Simulation summary

r2SCAN+rVV10 predicts that bare RuAl(110) with adsorbed AlMe2Cl (1.00 intact molecules per nm²) (remark: this method missed its lab check; counts from the monomer, though the vapour can be largely dimers; at best metastable, as a reacted form is lower in r2SCAN+rVV10) has a binding energy to the surface (negative if bound) of -2.22 eV. DFT (r2SCAN) predicts that self-trapped holes (a peroxide at charge +2) in amorphous In-Zn oxide (In:Zn = 1:5) (on atoms within a few Å of an O site at the top of the valence band, originally bonded to Zn at 1.88 Å, Zn at 2.01 Å, Zn at 2.06 Å, Zn at 2.09 Å, Fermi level at the conduction band minimum, against the perfect film) (remark: a learned potential made the glass; not checked against measurements, and a related check on crystals missed; one site in one model; the holes would rather be in the valence band) has a formation energy at charge +2 of 1.94 eV. DFT-LDA predicts that wurtzite AlN doped with 16.7% La on the cation sites (-2% biaxially strained (0001) film, disorder represented by a single Al₄₀La₈N₄₈ SQS, concerted polarization flip through the flat-layered hexagonal structure) (remark: not checked against measurements) has an energy barrier for polarization reversal of 476.1 meV per formula unit, a relative energy of the reversed state (initial state = 0, dopants not redistributed) of 10.4 meV per formula unit and a c-axis spontaneous polarization, half the polarization change on switching of 132.9 μC/cm². PBE0-D3(BJ)//ωB97X-D3(BJ) gives the gas-phase DEA reaction RuOF₂ + e⁻ → RuOF⁻ + F (remark: not checked against measurements; a ground state's spin is unsure) a 0 K thermochemical limit for the reaction of 2.04 eV. transition-state theory on HSE06-D3(BJ)//r2SCAN+rVV10 predicts that the reaction Si2H6(g) → SiH3* + SiH3* (dissociative adsorption) at two top atoms that surface each other across a trough (bare Si and bare Si) on otherwise H-terminated Si(110) (1.25 nm² simulation cell) (remark: r2SCAN+rVV10 missed its lab check on barriers; a barrierless path may exist) has a log10 of the reaction rate per free site in s⁻¹ from the gas at 1 Torr and 400 °C of 1.8, a log10 of the reaction rate per free site in s⁻¹ from the gas at 1 Torr and 600 °C of 2.0, a log10 of the reaction rate per free site in s⁻¹ from the gas at 1 Torr and 800 °C of 2.2, a log10 of the reaction rate per free site in s⁻¹ from the gas at 1 Torr and 1000 °C of 2.3, a log10 of the surface reaction rate constant in s⁻¹, starting from the adsorbed state, at 400 °C of 8.1 and a log10 of the surface reaction rate constant in s⁻¹, starting from the adsorbed state, at 600 °C of 8.8. HISS predicts that interstitial O (Oᵢ) in GaN (μ_tot(q = +1) = 1 μB, μ_tot(q = 0) = 0 μB) (remark: the same atoms are lower as another defect; such values missed their lab check) has a relaxation energy in charge state +1, from the equilibrium geometry of charge state 0 of 1.39 eV, a dimensionless Huang–Rhys coupling constant S for the defect relaxing in charge state +1 from its charge 0 geometry of 41, an effective phonon energy ħΩ in charge state +1, along the +1/0 configuration coordinate of 32 meV, a relaxation energy in charge state 0, from the equilibrium geometry of charge state +1 of 0.96 eV, a dimensionless Huang–Rhys coupling constant S for the defect relaxing in charge state 0 from its charge +1 geometry of 25 and an effective phonon energy ħΩ in charge state 0, along the +1/0 configuration coordinate of 35 meV. a collision-limit estimate on ωB97M-V//PBE0-D3(BJ) predicts that the gas-phase reaction NbHCl4 → NbCl4 + H (remark: not checked against measurements) has a log₁₀ of the upper-bound high-pressure-limit rate coefficient in s⁻¹ at 200 °C of -3.4, a log₁₀ of the upper-bound high-pressure-limit rate coefficient in s⁻¹ at 300 °C of 0.1 and a log₁₀ of the upper-bound high-pressure-limit rate coefficient in s⁻¹ at 400 °C of 2.5. unimolecular rate theory on ωB97M-V//PBE0-D3(BJ) gives gaseous CH2CCH2 (10 Pa in N₂ diluent (100 Pa)) (remark: this method missed its lab check on main-group rates; faster routes may be missing) a log10 of an upper bound on the total one-step unimolecular decomposition rate in s⁻¹ at 100 °C of -36.7, a log10 of an upper bound on the total one-step unimolecular decomposition rate in s⁻¹ at 200 °C of -25.5, a log10 of an upper bound on the total one-step unimolecular decomposition rate in s⁻¹ at 300 °C of -18.3 and a log10 of an upper bound on the total one-step unimolecular decomposition rate in s⁻¹ at 400 °C of -13.3. transition-state theory on rev-vdW-DF2//r2SCAN+rVV10 gives the reaction [C4H10O3P]* + Mo(cht)(CO)3 → [C4H10O3P]Mo(cht)(CO)2* + CO (Mo(cht)(CO)3 = tricarbonyl(cycloheptatriene)molybdenum) at a full inhibitor layer of butylphosphonic acid (bound by BuPO3H2 → PC4H10O3* + ½ H2; 5.6 per nm²) on bare TiN(100) (1.78 nm² cell, gas at 10 Pa) (remark: not checked against measurements; a structure isn't fully relaxed; from a constrained structure, not a true saddle; the final products' energy is unknown; with estimated vibrations) a log10 of the net rate per site in s⁻¹ at 150 °C, for this reaction in the absence of competing ones of -114.7, a log10 of the net rate per site in s⁻¹ at 250 °C, for this reaction in the absence of competing ones of -93.4 and a log10 of the net rate per site in s⁻¹ at 350 °C, for this reaction in the absence of competing ones of -78.9. HSE06 ΔSCF on r2SCAN+rVV10 geometries predicts that a surface Zn atom (bonded to 3 O, and to N of the adsorbate; 1.1 Å below the adsorbate-free surface's top heavy atom) beside reacted ZrCp(NMe2)3 (split into C9H17N2Zr (on O and Zn) and C2H6N (on Ga)) on bare amorphous InGaZnO₄ substrate (θ = 0.86 nm⁻²) (remark: its lab check passed, but had no case like this; one small patch, and a learned potential made the glass; its calibration, in a metal, may not carry over; other products may be lower) has a Zn 2p3/2 binding energy (referenced to the vacuum level of the adsorbate-free surface, calibrated to one measured line) of 1027.63 eV. r2SCAN+rVV10 predicts that Cu (single atom) / free-standing pristine 1L 1H-WSe₂ (transition state for permeation through the layer) has an energy required to deform the sheet of 2.97 eV. LC-ωPBE-D3(BJ)/SMD//B3LYP-D4 with no outer waters predicts that the aqueous conversion of [WO3(H2SiO4)]²⁻ (distorted trigonal bipyramidal, singlet, ligand bound by 2 O, protonated at O ×2) to [WO3(H3SiO4)(OH)]²⁻ (trigonal bipyramidal, singlet, ligand bound by 1 O, protonated at O ×3) (balanced by liquid water; ligand, in any protonation state: silicate) (remark: not checked against measurements) has a standard Gibbs energy change at 25 °C of 6.3 kJ/mol. harmonic transition-state theory on RPBE//rev-vdW-DF2 predicts that Mo(CO)₆* → Mo(CO)₅* + CO* on Mo(110) with 9.1 CO/nm² preadsorbed (periodic surface cell of 1.75 square nanometres) (remark: may be too fast, as any rise to the separated fragments isn't counted) has a log10 of the reactive sticking probability at 300 °C, assuming no blocking by the layer of -20.2. r2SCAN + spin-orbit coupling + Boltzmann transport with a constant mean free path gives β-AuCd (geometry optimized at the r²SCAN level) (remark: not checked against measurements; the lattice has imaginary phonons at 295 K in one or more functionals) an orbital magnetoresistance with the field perpendicular to the current (three-axis average, field × mean free path = 100 T nm) of 0.40 %, an orbital magnetoresistance with the field perpendicular to the current (three-axis average, field × mean free path = 1000 T nm) of 17 %, an orbital contribution to the longitudinal magnetoresistance at Bλ = 100 T nm, averaged over x, y and z of 0.20 % and an orbital contribution to the longitudinal magnetoresistance at Bλ = 1000 T nm, averaged over x, y and z of 6.9 %. HSE06-D3(BJ)//r2SCAN+rVV10 with a CCSD(T) cluster correction predicts that the etch step (*CH2)SiF2(CH3) + H2O(g) → *CH3 + SiF2(CH3)(OH)(g) (H2O breaking the last Si-C back bond) on hydroxylated (101) face of α-cristobalite (SiO₂) bearing 4.9 Q³ silanols per nm² (lateral cell size: 1.63 nm²) (remark: r2SCAN+rVV10 missed its lab check on barriers) has a reaction barrier measured from the adsorbed initial state of 2.53 eV, a transition-state energy relative to the separated reactants of 1.83 eV and a reverse activation energy relative to the adsorbed products of 2.93 eV. DFT (PBEsol) predicts that the W2N (fcc metal with ordered N in half of its octahedral holes)(001) / bcc W(110) junction (bottom-up sequence, lattice matching 3:8 (surface cells), largest strain 2.3%, in-plane rotation of close-packed rows 8° per successive crystal) (remark: the same calculation in r2SCAN missed its lab check; an idealized interface; a lower structure may exist) has a work of adhesion per unit area for tungsten atop W₂N of 4.94 J m⁻². HSE06 ΔSCF on r2SCAN+rVV10 geometries predicts that an N atom (in C9H24HfN3; bonded to 2 C and Hf, and to Zr of the surface; one of 2 alike) of the adsorbed product of the step O-H* + Hf(NEtMe)4 → O-Hf(NEtMe)3* + HNEtMe on monoclinic ZrO₂(1̄11) hydroxylated to 4.5 bridged OH groups/nm² (θ = 0.75 nm⁻²) (remark: its lab check passed, but had no case like this; the product may have lower forms) has a N 1s binding energy (referenced to the vacuum level of the adsorbate-free surface, calibrated to one measured line) of 402.61 eV. r2SCAN+rVV10 gives a free-standing (0001) film of 4 cation layers cut from layered hexagonal (P63/mmc) AlN (indexed on a 3.3 × 3.3 × 4.1 Å cell, bare) (remark: not checked against measurements) a mean interplanar spacing of cation planes 1 and 2 over both film surfaces, indexed from each surface inwards of 2.000 Å and a mean interplanar spacing of cation planes 2 and 3 over both film surfaces, indexed from each surface inwards of 2.083 Å. r2SCAN with semicore states gives a Ga atom (bonded to 5 O at 1.81 to 2.09 Å) in amorphous multicomponent oxide with In, Ga and Zn cations in a mole ratio of 5:1:6 (melt-quench model no. 4, without defects) (remark: such values missed their lab check; a learned potential made the glass) a nuclear quadrupole coupling constant C_Q of ⁷¹Ga of 10.8 MHz. rev-vdW-DF2 on r2SCAN+rVV10 geometries predicts that one CH4 molecule in porous organosilicate glass (SiCOH) with a CH3:Si ratio of 2:3 (Si₂₇C₁₈O₄₅H₅₄ model) (remark: not checked against measurements; the glass is a bond-switching model; in some cells a lower path may be missing, or the top is approximate, as no saddle converged, or one of the path's saddles is unconfirmed, so the barrier may be too low, or the gas only turns or shifts at the saddle, or what the saddle joins is unconfirmed) has a median permeation barrier over 5 cells (highest point on the lowest-barrier path through the glass, relative to the free gas) of -0.11 eV and an overall diffusion barrier along the optimal minimum-energy path (MEP) through the glass, referenced to the lowest-energy site (5-cell median) of 0.14 eV. r2SCAN+rVV10 predicts that the etch step *NH2 + *NH → *N + NH3(g) (NH3 forming from NH2 and a neighbouring NH; once the site has reacted with 3 HCl) on bare β-Si3N4(0001) (1.50 nm² cell) (remark: not checked against measurements; the initial surface may have a lower form; the surface is metastable, as it has a lower form) has an E_act of 1.06 eV, a reverse activation energy from the adsorbed products of 1.45 eV and an overall barrier height with desorption, max(Ej − Ei) for state j after state i of 2.12 eV. r2SCAN+rVV10 predicts that (Nb_MoV_Te) pair in suspended monolayer 2H-MoTe₂ (remark: the carrier is lower when delocalised; such values missed their lab check) has a trap level Et − Ev (0/1+) of -0.25 eV, a trap depth Ec − Et (0/1+) of 1.42 eV and a defect level ε(+1/0) with respect to the vacuum level of -5.32 eV. CCSD(T)//ωB97X-D3(BJ) predicts that the gas-phase ion-pair dissociation e⁻ + LuH₂ → LuH⁺ + H⁻ + e⁻ (remark: not checked against measurements) has a 0 K thermochemical limit for the reaction of 8.17 eV. HSE06 on r2SCAN+rVV10 geometries predicts that vacancy-compensated N-doped ZrO₂ (monoclinic, P21/c) with 6.25% N on anion sites and 3.12% vacancies on O sites (Zr₃₂O₅₈N₄ supercell, cell shape and volume relaxed to zero stress) (remark: not checked against measurements) has a calculated bandgap (counting any defect levels) of 4.40 eV.